{"formula": "HfO₂", "case": "O primary knock-on atom (PKA), baddeleyite-type monoclinic cell, a < b < c, β = 99°, recoil atom bonded to 3 Hf, 192-atom supercell at 0 K, PKA direction [0.56 1 0.7], 55° off the direction to a bonded neighbour, impact parameter 0.8 Å to the O atom 2.7 Å ahead, single trajectory, PKA energy 35.7 eV", "xc": "r²SCAN", "remark": "not checked against measurements", "max. PE over trajectory frames (perfect lattice taken as zero) [eV]": 24.87}
{"formula": "reaction Rh(EtCp)(cod)* → Rh(cod)* + (EtCp)* on Rh(211) precovered with 7.9 NH per nm²", "case": "1.78 nm² cell, cod: 1,5-cyclooctadiene", "xc": "harmonic transition-state theory on optB88-vdW//rev-vdW-DF2", "remark": "the same calculation in rev-vdW-DF2 missed its lab check on clean surfaces' barriers; any barrier to entering the layer is left out; only an estimate, as no saddle converged; may be too fast, as any rise to the separated fragments isn't counted", "log10 γ (reaction probability per gas-phase collision with the surface, no blocking by the layer, 300 °C)": -5.4}
{"formula": "corundum (Al₂O₃)", "case": "Mg–Y complex (Mg_Al–Y_Al), charge +2, spin 3/2, about C1 symmetry, nucleus: O with 3 Al at 1.89 to 2.14 Å, with the most spin", "xc": "HSE", "Fermi contact hyperfine coupling a_iso of ¹⁷O [MHz]": -17.4, "¹⁷O anisotropic hfi parameter (A∥ − a)/2 [MHz]": -37.5, "nuclear quadrupole coupling constant of ¹⁷O [MHz]": -11.9, "asymmetry parameter of the electric-field-gradient (EFG) tensor": 0.29, "Voronoi spin population of the atom [electrons]": 0.725, "local s-channel spin population (PAW-sphere projection) [electrons]": 0.012}
{"formula": "vapor-phase ligand metathesis of TaH₂Br₃ with BH₃ giving TaH₃Br₂ and BH₂Br", "xc": "collision-limit rate theory on r2SCAN-D4//ωB97X-D3(BJ)", "remark": "not checked against measurements; no saddle was found, and the real rate may be far lower; the pair may be trapped as a complex", "upper bound on log10 k_HPL at 100 °C (k in cm³/molecule/s)": -18.0, "upper bound on log10 k_HPL at 200 °C (k in cm³/molecule/s)": -15.8, "upper bound on log10 k_HPL at 300 °C (k in cm³/molecule/s)": -14.4, "upper bound on log10 k_HPL at 400 °C (k in cm³/molecule/s)": -13.3}
{"formula": "As₂Se₃", "sg": "C2/m, monoclinic", "case": "Ba atom occupying an As lattice site, 4i lattice site, nearest-neighbour shell of 6 Se atoms, mean separation 2.68 Å", "xc": "r2SCAN+rVV10", "minimum Ba–Se interatomic distance in charge state +1 [Å]": 3.06, "barium displacement from the lattice site in the +1 charge state [Å]": 1.41, "minimum Ba–Se interatomic distance in charge state -1 [Å]": 3.01, "barium displacement from the lattice site in the -1 charge state [Å]": 0.98}
{"formula": "monoclinic ZrO2", "sg": "P21/c", "case": "Cl on O's site next to Sr on Zr's site, charge -2, spin 1/2, on the O site with 3 Zr at a mean 2.09 Å, about C1 symmetry, nucleus: Zr with 6 O at 2.03 to 2.30 Å and 1 Cl at 2.49 Å, with the most spin", "xc": "PBEsol on HSE06 geometries", "remark": "hardly checked against measurements for such a metal; the orbital term is left out, and may be large; the isotropic part lacks core polarization", "anisotropic component (A∥ − A_iso)/2 of the ⁹¹Zr hyperfine tensor [MHz]": 8.64}
{"formula": "SiH₃Cl* → SiH₂Cl* + H* on NiSi(111) (Ni/Si-terminated) with 1.9 nm⁻² of preadsorbed N,N'-dimethylacetamidinate", "case": "1.54 nm² cell, Me-amd: N,N'-dimethylacetamidinate", "xc": "harmonic transition-state theory on r2SCAN+rVV10//rev-vdW-DF2", "remark": "the same calculation in rev-vdW-DF2 missed its lab check on clean surfaces' barriers; the layer rearranges into a higher form than its reference, and a lower one may exist; the search may have missed a lower arrangement of the layer; the barrier may be too low, as DFT didn't follow the whole path; getting through the layer probably has a higher barrier", "log10 of the site-normalized backward rate constant in s⁻¹ at unit coverages, 300 °C": 2.1, "log10 γ (reaction probability per gas-phase collision with the surface, no blocking by the layer, 300 °C)": -0.3}
{"formula": "cation-deficient wurtzite AlN with 2.08% of cation sites vacant to compensate O on 6.25% of anion sites", "case": "(0001) film at +3% biaxial strain, Al47N45O3 cell, uniform polarization reversal through the layered hexagonal structure", "xc": "LDA", "c-axis spontaneous polarization, half the polarization change on switching [μC/cm²]": 116.2}
{"formula": "α-cristobalite SiO₂(101) with a single-silanol density of 4.9 nm⁻²", "case": "band of the rock of CH3 bonded to Si (mixed with the antisymmetric Si-C stretch of CH3 bonded to Si; the 3rd highest in wavenumber of 3 such; 2 modes per cell) at the reacting site before the step O-SiMe3* + MoO2Cl2 → O-MoO2Cl* + SiMe3Cl (earlier: SiMe3(NMe2) binds at O-H and loses NMe2 as HNMe2), in-plane cell area of 1.6 nm²", "xc": "GGA-PBEsol", "remark": "such values missed their lab check in r2SCAN+rVV10; less sure, as it couples to atoms that were held", "intensity-weighted average harmonic wavenumber [cm^-1]": 641}
{"formula": "Se₂W", "case": "W primary knock-on atom (PKA), 2H, struck atom bonded to 6 Se, 150-atom supercell, T = 0 K, r2SCAN+rVV10 lattice, kick direction near 3° off [101̄0], 65° from pointing at a bonded neighbour, straight-line path 1.5 Å from the W atom 2.9 Å in front", "xc": "r2SCAN molecular dynamics", "maximum PKA displacement at a recoil energy of 6.91 eV [Å]": 1.03, "maximum PKA displacement at a recoil energy of 11.9 eV [Å]": 1.82, "maximum PKA displacement at a recoil energy of 14.3 eV [Å]": 1.92, "maximum PKA displacement at a recoil energy of 17.2 eV [Å]": 2.03, "maximum PKA displacement at a recoil energy of 20.6 eV [Å]": 2.16, "maximum PKA displacement at a recoil energy of 24.8 eV [Å]": 2.42}
{"formula": "bixbyite In₂O₃", "case": "Zn–F complex (Zn_In–Fᵢ), charge -1, spin 1/2, on the In site with 6 O at a mean 2.18 Å, about C1 symmetry, nucleus: In with 6 O at 2.13 to 2.27 Å, 2.27 Å from the atom with the most spin", "xc": "HSE", "remark": "the isotropic part lacks core polarization", "indium-115 isotropic HFC constant [MHz]": -70.9, "b(¹¹⁵In) (A∥ = a + 2b) [MHz]": -2.39}
{"formula": "bare (112̄0) face of 4H-SiC", "case": "O atom (bonded to H and C, and to Si of the surface) of intact adsorbed EtOH, surface coverage 0.93 nm⁻²", "xc": "HSE06 ΔSCF on r2SCAN+rVV10 geometries", "remark": "not checked against measurements; at best metastable, as a reacted form is lower", "O 1s binding energy shift referenced to O bonded to H and C in gaseous ethanol [eV]": 0.37}
{"formula": "AbbA BccB-to-AbbA CaaC sliding path of the Se-Ga-Ga-S-S-Ga-Ga-Se (bottom to top) Ga₂SSe bilayer of GaSe-type layers", "case": "stacking sequence read from the bottom up, capital letters denote anions", "xc": "optB86b-vdW", "remark": "not checked against measurements; sensitive to the choice of valence shells", "shear domain-wall energy per unit length in the FK model [eV/nm]": 0.716, "tensile domain wall energy (Frenkel-Kontorova model) [eV/nm]": 1.154, "tensile soliton width (Frenkel-Kontorova model) [nm]": 6.47}
{"formula": "surface reaction Ir(CH₂CHCH₂)₂* + O* ⟶ Ir(CH₂CHCH₂)(CH₂CHCH)* + OH* on the Ir(100) slab", "xc": "r2SCAN+rVV10//rev-vdW-DF2", "remark": "the same calculation in rev-vdW-DF2 missed its lab check", "activation energy Ea (reference: reactants adsorbed separately) [eV]": 0.77}
{"formula": "CH₃C(CH₂)N* → CH₃CN* + CH₂* on Si/CoSi₂(111) (Si-terminated substrate, 16.1 added Si/nm²)", "case": "in-plane cell area 1.12 nm²", "xc": "harmonic transition-state theory on optB88-vdW//rev-vdW-DF2", "remark": "the same calculation in rev-vdW-DF2 missed its lab check on clean surfaces' barriers", "lg(k_fwd/s⁻¹) at 200 °C": -6.0, "lg(k_fwd/s⁻¹) at 300 °C": -2.6, "lg(k_fwd/s⁻¹) at 400 °C": -0.2, "log10 of the site-normalized backward rate constant in s⁻¹ at unit coverages, 300 °C": 8.9}
{"formula": "amorphous SiOCN with 11% H (modelled as Si40O40N18C10H14)", "case": "reaction Si-C + H2S → Si-SH + H-C of one molecule with one Si-C bond, at one 1.98 Å bond picked for a low transition state and for a low product, with the attacked Si bonded to 2 O, 1 N and 1 C, and the leaving C to 2 H and 2 Si at angles of 97°, 109° and 140° to the bond", "xc": "rev-vdW-DF2 on r2SCAN+rVV10 geometries", "remark": "not checked against measurements; the glass is a bond-switching model; includes a lasting rearrangement of the glass", "energy of the pre-reaction complex relative to the gas-phase molecule and the bare glass [eV]": 0.25}